First-principles data

amorphous Al2O3 with 7.2 OH per nm², reaction PH2(tBu) → C4H10P* + H* (by P-H scission, with the H going to the surface's O; PH2(tBu) = (tert-butyl)phosphine), 1.11 nm² cell, gas at 10 Pa | transition-state theory on r2SCAN+rVV10 (remark: this method missed its lab check on sticking probabilities; a lower path may exist; one patch of a glass that a learned potential made; the product can fall back, so it assumes a further step that takes 1 s; the slab has a lower form) | log₁₀ of the net reaction rate per surface site (s⁻¹) at 150 °C, side reactions ignored: -17.7 | log₁₀ of the net reaction rate per surface site (s⁻¹) at 250 °C, side reactions ignored: -16.9 | log₁₀ of the net reaction rate per surface site (s⁻¹) at 350 °C, side reactions ignored: -16.3 | log₁₀ of the net reaction rate per surface site (s⁻¹) at 450 °C, side reactions ignored: -15.8
180° wall between polar domains on the (10-10) plane of wurtzite CdS, zigzag IDB* | r2SCAN+rVV10 (remark: this method missed its lab check) | wall-normal expansion: 10 pm
zinc-blende gallium monoarsenide, point defect Mo_i | HSE06 hybrid DFT | distance between Mo and its nearest neighbor Ga in the +2 charge state: 2.57 Å | distance between Mo and its nearest neighbor Ga in the +1 charge state: 2.53 Å | distance between Mo and its nearest neighbor Ga in the 0 charge state: 2.52 Å
gas-phase ligand-exchange reaction NbI5 + Si2H6 → NbHI4 + SiH3SiH2I | transition-state theory with Eckart tunneling on r2SCAN-D4//ωB97X-D3(BJ) (remark: not checked against measurements) | log10 k_HPL at 100 °C (k in cm³/molecule/s): -23.8 | log10 k_HPL at 200 °C (k in cm³/molecule/s): -22.0 | log10 k_HPL at 300 °C (k in cm³/molecule/s): -20.7 | log10 k_HPL at 400 °C (k in cm³/molecule/s): -19.8
amorphous InGaZnO4 generated with a cooling rate of 3 K/ps, O atom (bonded to 2 In and 1 Ga; 2.90 Å from the defect) at an O vacancy holding one H (charge +1; as H on metal; the missing O was bonded to 3 In and 1 Zn; nearest metals Zn at 2.0 Å, In at 2.0 Å, In at 2.7 Å, In at 3.1 Å and Ga at 3.3 Å) | r2SCAN meta-GGA (remark: such values missed their lab check; a learned potential made the glass) | ¹⁷O NMR quadrupolar coupling parameter C_Q: 5.87 MHz | asymmetry η_Q of the quadrupole coupling tensor: 0.37
a free-standing (110) film of 8 cation layers cut from cubic (fluorite, Fm-3m) CeO2, with 2 × (O replaced by NH) on each face per 42 Å² cell | LDA on r2SCAN+rVV10 geometries (remark: not checked against measurements) | surface formation energy (mean of both faces, relative to the crystal and free NH3 and H2O at 0 K): 2.27 J/m² | energy relative to the bulk cubic (fluorite, Fm-3m) phase and free NH3 and H2O at 0 K: 737.5 meV per cation | formation energy per NH replacing one O of the pristine slab, using NH3 and producing H2O (negative if favorable): 1.207 eV
elemental silicon in Fd-3m, cleavage fracture on a (111) plane decorated with Ga_Si substitutional defects, Ga areal density 1.95 nm⁻², i.e. 1 per 4 in-plane primitive cells, uncharged cell, interlayer spacing 2.36 Å at the cut | PBEsol on rescaled r2SCAN geometries (remark: not checked against measurements) | rigid ΔW_sep per Ga atom (doped minus pure crystal): -0.57 eV | critical stress σ_c for rigid cleavage, estimated at the r²SCAN peak-stress opening: 20.4 GPa | peak traction change Δσ_max/σ_max,0 relative to the pure crystal (estimated at the r²SCAN peak opening): -4.8 %
CH3CH2CH3* dissociation to CH3CH2CH2* + H* over ε-TaN(10-11) with N termination | rev-vdW-DF2 (remark: this method missed its lab check) | E_TS − E_IS, with the adsorbed reactant as initial state: 0.42 eV | transition-state energy referenced to the vapor-phase reactant: -0.27 eV